Computed values

bromellite (beryllium oxide), oxygen-site boron, defect charge of -3 by DFT-r2SCAN => distance from B to Be (the 2 nearest Be) 1.70 Å, stretching force constant between B and Be (the 2 nearest Be) 13.4 eV/Å², distance from B to Be (the 3rd nearest Be) 1.74 Å, stretching force constant between B and Be (the 3rd nearest Be) 11.8 eV/Å², distance from B to Be (the 4th nearest Be) 1.74 Å, stretching force constant between B and Be (the 4th nearest Be) 10.5 eV/Å²
3C-SiC (F-43m) containing 1.5×10²¹ cm⁻³ of substitutional O_Si (3.12% of the Si sublattice), periodic impurities in the neutral charge state, lattice vectors from r2SCAN before doping, defect point group C_2v, SOC off by TASK on r2SCAN geometries (remark: not checked against measurements) => share of the conduction band edge on O 1.5 %, spin splitting of the conduction band edge (minority minus majority) -0.031 eV
Si(100)-2×1 with the dangling bond of every dimer atom saturated by one F, etch step (*Si)2(*SiF)SiF → the surface without it + SiF2(g) (SiF2 leaving, with its neighbour's F; doped with P; P in place of a subsurface Si, two bonds from the site), in-plane cell area of 1.18 nm² by RPBE//r2SCAN+rVV10 (remark: r2SCAN+rVV10 missed its lab check on barriers; a state is metallic, and so sensitive to the k-mesh; for the first to leave a perfect terrace; for very heavy doping, and the dopant's effect is uncertain by about 0.1 eV; the saddle may be that of another motion) => activation barrier 3.31 eV, reverse barrier (from an intermediate) 0.85 eV, overall barrier (largest rise from any state to a later one, desorption included) 3.31 eV
indium gallium oxide (amorphous, 1 In per 2 Ga), O atom (bonded to 3 Ga; 2.62 Å from the defect) at interstitial H (charge -1; as a hydroxyl; nearest metals Ga at 2.4 Å, Ga at 2.6 Å, In at 2.6 Å, Ga at 2.7 Å and In at 3.0 Å) by LAK on r2SCAN geometries (remark: such values missed their lab check; a learned potential made the glass; metals trap two of the electrons, and in HSE06 such forms are almost never as stable as charge +1) => quadrupole coupling C_Q of ¹⁷O 6.07 MHz
bare α-quartz SiO2(0001), closed by siloxane bridges, reaction NH3 → NH2* + H* (dissociative adsorption), 1.44 nm² cell by r2SCAN+rVV10 (remark: not checked against measurements) => adsorption energy before reaction (negative if bound) -0.22 eV, reaction energy (from the separated reactants to the product, at the best site found) -0.27 eV
gaseous Al(acac)3, name: tris(acetylacetonato)aluminium by G0W0@ωB97X-D3(BJ)//ωB97X-D3(BJ) (remark: not checked against measurements) => binding energy of occupied level 26 (counted from the highest, with levels of like energy grouped) 31.7 eV
cubic Sc2O3 (Ia-3), F on O's site next to N on O's site, charge -1, C1 symmetry by DFT-r2SCAN => mean distance from N to 3 Sc neighbours (for the defect's N) 2.063 Å, mean distance from F to 2 Sc neighbours (for the defect's F) 2.147 Å, net spin moment 1 μB
ZrSiO4 (I41/amd), Y on Zr's site, charge +1, spin 1, about C1 symmetry, nucleus: Y with 8 O at 2.20 to 2.61 Å, part of the defect, 2.61 Å from the atom with the most spin by DFT-HSE06 (remark: the isotropic part lacks core polarization) => isotropic ⁸⁹Y hyperfine coupling a 1.35 MHz, axial ⁸⁹Y hyperfine coupling b (A∥ = a + 2b) 0.49 MHz
short-circuited CoSi2(111)/wz-Zn0.67Mg0.33O(0001)/CoSi2(111) heterostructure with each electrode terminated by its Si plane, 8 cation planes thick, ordered alloy with zigzag chains of the rarer cation, fluorite-type CoSi2 strained to fit the film, single domain, at the interface that the polarization points toward by r2SCAN+rVV10 (remark: not checked against measurements; an electrode reconstructed; an interface reacted) => areal density of contacts from the film's Zn to the electrode's Si 7.3 per nm², shortest length of contacts from the film's Zn to the electrode's Si 2.49 Å, mean length of contacts from the film's Zn to the electrode's Si 2.51 Å, areal density of contacts from the film's Mg to the electrode's Si 1.2 per nm², shortest length of contacts from the film's Mg to the electrode's Si 2.77 Å, mean length of contacts from the film's Mg to the electrode's Si 2.77 Å
α-aluminum oxide, tantalum interstitial, total spin moment of 2 μB in the -1 charge state and 1 μB in the -2 charge state, with a metastable structure in the -2 charge state by DFT-HSE06 (remark: one charge is never the lowest (negative U); the spin is unsure; such values missed their lab check) => emission width at 0 K (hole capture at charge -2) 0.65 eV
H/InN(000-1), reaction GaCH3(g) + H* → GaH(CH3)* (insertion in a surface bond) at a surface N atom, fractional H surface coverage 0.75, slab supercell with 1.30 nm² surface area per side by transition-state theory on rev-vdW-DF2//r2SCAN+rVV10 (remark: not checked against measurements) => log10 of the rate of crossing the barrier in s⁻¹ (from the gas at 1 Torr, per free site, 400 °C) 3.8, log10 of the rate of crossing the barrier in s⁻¹ (from the gas at 1 Torr, per free site, 550 °C) 3.6, log10 of the rate of crossing the barrier in s⁻¹ (from the gas at 1 Torr, per free site, 700 °C) 3.5, log10 of the rate constant of crossing the barrier in s⁻¹ (from the adsorbed state, 400 °C) 5.0, log10 of the rate constant of crossing the barrier in s⁻¹ (from the adsorbed state, 550 °C) 6.5, log10 of the rate constant of crossing the barrier in s⁻¹ (from the adsorbed state, 700 °C) 7.6
the aqueous cleavage of the Si-Si bond of Si(OH)3-SiH2F (a cluster model of silicon) by OH⁻, 3 further explicit waters, etchant at 1 mol/L, associative path by r2SCAN-D4/SMD//B3LYP-D4 (remark: this method missed its lab check; the change with temperature is unreliable) => log10 of the Eyring rate per bond in s⁻¹ (80 °C, 1 mol/L of etchant) 5.0
the sublimation 2 Pr(C2H12B2N)3(s) → Pr2B12C12H72N6(g) (C2H12B2N has SMILES [BH3-][N+]([BH3-])(C)C), chain structure, space group P21/c, 4 formula units per primitive cell by rev-vdW-DF2 (remark: this method missed its lab check on differences between like compounds; this functional's sublimation energies depend on the pseudopotentials) => sublimation enthalpy at 298 K 195.0 kJ/mol
one Si atom on free-standing monolayer h-BN with a vacancy cluster of one B and its three nearest neighbours by r2SCAN+rVV10 (remark: not checked against measurements; roughly relaxed, and needn't be a minimum or a saddle) => energy relative to the free atom (held at the neck of the widest channel) -0.01 eV
Cl occupying the oxygen site in amorphous 5:1:6 In-Ga-Zn oxide, charge +1, as a chloride ion, with Cl bonded to Ga at 2.27 Å, In at 2.46 Å by DFT-r2SCAN (remark: a learned potential made the glass; a lower form exists) => highest harmonic wavenumber of the defect's atoms, with the host held 287 cm-1
gas-phase ion-pair formation e⁻ + AsMe2(SiMe3) → AsMe2⁻ + SiMe3⁺ + e⁻ by B2GP-PLYP-D3(BJ)//ωB97X-D3(BJ) (remark: not checked against measurements) => thermochemical threshold energy at 0 K 8.40 eV